According to HSE06-D3(BJ) on r²SCAN+rVV10 geometries, monolayer PtS2 on a polar monolayer of CuBiP2S6 (√3×√3 on 1×1 cells, rotated by 30°, the polar layer strained to fit, as the polar layer's dipole switches from away from PtS2 to toward it) (remark: not checked against measurements) has a change in the electrostatic potential step (vacuum above minus below) of 0.619 V.